{"compound": "Mo2S3Se", "space_group": "Imm2", "method": "r2SCAN", "energy of formation [eV/atom]": -0.73}
{"compound": "K2TaNbO6", "space_group": "Imm2", "system": "+2% biaxial strain in the (010) plane", "method": "r2SCAN", "remark": "without LO-TO splitting", "top optical phonon [cm-1]": 900}
{"compound": "Zr2ZnC", "space_group": "R-3m", "method": "r2SCAN", "resistivity from phonons at 300 K (in the basal plane) [μΩ cm]": 20.55, "resistivity from phonons at 300 K (along c) [μΩ cm]": 41.93, "electron-phonon coupling constant λ": 0.302, "electrons' mean free path at 300 K [nm]": 7.853}
{"compound": "BaAg3In", "space_group": "I4mm", "method": "PBEsol", "energy of formation [eV/atom]": -0.20}